Calculated properties

[r2SCAN ΔSCF on r2SCAN+rVV10 geometries] Ir(111) surface with a 1/4 ML (2×2) oxygen overlayer in fcc hollow sites, Co atom (in C3CoNO4; bonded to N, 2 C and O, and to Ir of the surface) of reacted Co(CO)3(NO) (split into C2CoNO3 (on Ir) and CO (on Ir and O)), coverage 0.98 per nm² (remark: not checked against measurements; other products may be lower; less sure for a transition metal in a compound): EB(Co 2p3/2) + φ(adsorbate-free surface) − EB(Co 2p3/2 of gaseous Co(CO)₃(NO), site bonded to N and 3 C) = -3.11 eV, initial-state part of the Co 2p3/2 shift (relative to Co bonded to N and 3 C in gaseous Co(CO)3(NO), after adding the adsorbate-free surface's work function) = -0.44 eV, final-state (screening) part of the Co 2p3/2 shift (relative to Co bonded to N and 3 C in gaseous Co(CO)3(NO), after adding the adsorbate-free surface's work function) = -2.67 eV
[r2SCAN ΔSCF on r2SCAN+rVV10 geometries] bare Cu(111), Co atom (bonded to 4 C, and to 3 Cu of the surface; one of 2 alike) of intact adsorbed dicobalt hexacarbonyl tert-butylacetylene, coverage 0.67 per nm² (remark: not checked against measurements; partly dissociated, with a bond stretched by over 18%; less sure for a transition metal in a compound): core-level Co 2p3/2 binding-energy shift (relative to Co bonded to 5 C and Co in gaseous CCTBA, after adding the adsorbate-free surface's work function) = -2.64 eV, initial-state part of the Co 2p3/2 shift (relative to Co bonded to 5 C and Co in gaseous CCTBA, after adding the adsorbate-free surface's work function) = -0.41 eV, final-state (screening) part of the Co 2p3/2 shift (relative to Co bonded to 5 C and Co in gaseous CCTBA, after adding the adsorbate-free surface's work function) = -2.23 eV
[RPBE ΔSCF on r2SCAN+rVV10 geometries] bare CoSi2(111), ending in a Si-Co-Si trilayer, surface Co atom (bonded to H and 7 Si, and to C of the adsorbate; 0.4 Å below the adsorbate-free surface's top heavy atom) beside reacted InMe3 (split into CH3In (on Co and Si), CH3 (on Co and Si) and CH3 (on Si)), coverage 0.91 per nm² (remark: its lab check passed, but had no case like this; other products may be lower): Co 2p3/2 relative binding energy (substrate line set to zero) = -0.17 eV
[RPBE ΔSCF on r2SCAN+rVV10 geometries] Co(0001) (clean surface), surface Co atom (bonded to 9 Co, and to 2 C of the adsorbate; 0.3 Å above the adsorbate-free surface's top heavy atom) beside intact adsorbed CoCp(CO)2, coverage 1.19 per nm² (remark: its lab check passed, but had no case like this; about the mean of a spin-split line): Co 2p3/2 relative binding energy (substrate line set to zero) = -0.13 eV
[r2SCAN ΔSCF on r2SCAN+rVV10 geometries] HfO₂(001) (monoclinic, aminated, 3.8 bridging NH₂ + 3.8 bridging OH per nm²), Co atom (in C7H5CoO2; bonded to 7 C) of reacted CoCp(CO)2 (turned into C7H7CoNO2 (with NH2 from the slab, on Hf)), coverage 0.95 per nm² (remark: not checked against measurements; the surface is metastable, as it has a lower form; other products may be lower; less sure for a transition metal in a compound): core-level Co 2p3/2 binding-energy shift relative to Co bonded to 7 C in gaseous CoCp(CO)2 = -2.34 eV, initial-state part of the Co 2p3/2 shift (relative to Co bonded to 7 C in gaseous CoCp(CO)2) = -1.13 eV, final-state (screening) part of the Co 2p3/2 shift (relative to Co bonded to 7 C in gaseous CoCp(CO)2) = -1.21 eV
[PBEsol ΔSCF on r2SCAN+rVV10 geometries] hydroxylated (0001) surface of α-Al₂O₃ with a bridging OH density of 15.3 nm⁻², Co atom (in a molecule with no bond to the surface; bonded to 7 C) of intact adsorbed CoCp(CO)2, coverage 0.73 per nm² (remark: not checked against measurements; less sure for a transition metal in a compound): core-level Co 2p3/2 binding-energy shift relative to Co bonded to 7 C in gaseous CoCp(CO)2 = -0.74 eV
[RPBE ΔSCF on r2SCAN+rVV10 geometries] Mo(110) (clean surface), Co atom (bonded to H and 4 C, and to 3 Mo of the surface) of intact adsorbed dicobalt hexacarbonyl tert-butylacetylene, coverage 0.65 per nm² (remark: not checked against measurements; partly dissociated, with a bond stretched by over 18%; less sure for a transition metal in a compound): core-level Co 2p3/2 binding-energy shift (relative to Co bonded to 5 C and Co in gaseous CCTBA, after adding the adsorbate-free surface's work function) = -2.96 eV